Computed values

crystal, space group, case, theory, vacuum work function [eV]
Ta5Pd, P4/mmm, "(110)-oriented surface, 9.3 Å thick layer", r2SCAN+SOC, 4.64
RhPt2Zn, R-3m, "(10-10) surface, 7.9 Å film", r2SCAN+D3(BJ), 4.97
zirconium dodecaboride (ZrB12), Fm-3m, "(001)-oriented surface, 11.0 Å thick layer", optB88-vdW, 5.43
HfRhCuAl, F-43m, "(110)-oriented surface, 8.8 Å thick layer", PBEsol, 4.15